| compound | space group | system | theory | remark | result |
|---|---|---|---|---|---|
| Ta4GaGeC2 | P-6m2 | - | SevenNet-l3i5 (machine-learned potential) | - | bulk modulus B 186 GPa |
| Ga6SSe3Te2 | No. 8 | isolated sheet, 2-layer slab | rev-vdW-DF2 | doubtful | E_vac − E_VBM 5.7 eV |